Computed values

## CoNiSi4 (R-3m), neutral cobalt vacancy defect, cell size N_atoms = 24
DFT (LDA) results
electronic density of states near the Fermi level (within about 0.4 eV): 0.273 states/eV per atom

## (001) IK surface (Fm-3m), t_film = 7.0 Å
SCAN results
remark: doubtful: it includes the strain energy of another functional's geometry
surface energy: 0.1 J/m2
expt.: surface energy = 0.139 J/m² ((001) face, extrapolated to 0 K, cleavage or contact angle)

## (100) layered perovskite KLaO4Ti surface, t_film = 7.6 Å
hybrid DFT (HSE06) results
electron affinity: 1.1 eV

## BPt2 (P63/mmc), iridium replacing platinum, 25% Ir-doped
DFT-PBEsol results
electronic density of states near the Fermi level (within about 0.4 eV): 0.478 states/eV per atom

## (110) B2 AuMg surface, t_film = 4.6 Å
DFT-PBEsol results
remark: doubtful
electronic density of states near the Fermi level (within about 0.2 eV): 0.440 states/eV per atom

## Al2Ga4InSb7 (Cm), neutral indium-on-gallium antisite (site 4 of 4), 42-atom supercell, elemental reference states
WC results
remark: doubtful: it includes the strain energy of another functional's geometry
E_f: 0.2 eV

## ScInAl2N4 (I-4), neutral Sc vacancy, 32-atom cell
DFT-PBEsol results
net μ_spin per cell: 1 μ_B
largest on-site spin moment: 0.167 μ_B

## 2H-SnS2 (P-3m1), sheet, 3 layers
r2SCAN+rVV10 results
calculated band gap E_g: 1.8 eV
expt.: SnS2 (P-3m1): band gap = 2.27 eV (monolayer)

## Cl2N2TiZr (P2/m), 2D sheet, 1 layer thick
DFT (LDA) results
electron affinity: 5.9 eV

## GeBiSbS4 (R3m), Sn substituting for Sb, 1 in 4
rev-vdW-DF2 results
unit cell dimension a: 3.897 angstrom
unit-cell edge length c: 37.87 angstrom
⟨d⟩ from the doped site to its 6 NNs: 2.852 angstrom
relative variation of the volume per atom: -0.370 %

## CdHg3I8 (Pmm2)
DFT (LDA) results
formation energy from the elements: -0.7 eV per atom

## (010) PbS2Sn surface (Amm2), t_film = 4.1 Å
rVV10 results
remark: doubtful: it includes the strain energy of another functional's geometry
surface energy: 0.4 J/m2

## layered hexagonal NSc
hybrid DFT (HSE06) results
calculated band gap E_g: 1.5 eV
expt.: NSc (Fm-3m): band gap = 0.9 eV

## (100) FeHSe2 surface (Pnma), t_film = 6.0 Å
DFT-PBE results
remark: doubtful
electron work function: 4.8 eV

## Ag8Se6Sn (Pmn21), cobalt replacing silver (site 3 of 5), substitution level 1/16
r2SCAN+rVV10 results
remark: doubtful: the moment doesn't fit the electron count, so bands are partly filled on this k-mesh
net μ_spin per cell: 2.111 μ_B
largest on-site spin moment: 1.914 μ_B

## NiAl4 (I4/m), (001) surface, 3.9 Å film
revPBE results
remark: doubtful
electronic density of states near the Fermi level (within about 0.2 eV): 0.734 states/eV per atom